First-principles data

compound, space group, theory, formation enthalpy [eV atom⁻¹]
orthorhombic potassium germanium tribromide (KGeBr₃), #36, r2SCAN+rVV10, -1.15
cubic LiMnCoGe, #216, DFT (PBE), -0.19
AgBaLaTe3, Cmcm, DFT (PBE), -1.35
rhombohedral LiCoFe₄O₈, #160, r2SCAN+U, -1.66